| Compound | Symmetry | Functional | ΔEf [eV per atom] |
|---|---|---|---|
| intermetallic CoPdPt3 | C2/m | r2SCAN | -0.09 |
| strontium gold silicide (SrAu4Si2) | Cmmm | r2SCAN | -0.42 |